CaLa₂ZrO₆ [R3̄], (101̄0) surface, 6.9 Å film; r2SCAN; electron affinity χ: 1.71 eV
TlCdFBr₂ [P2₁/m], nanosheet, 2 layers; rev-vdW-DF2; calculated direct band gap: 3.089 eV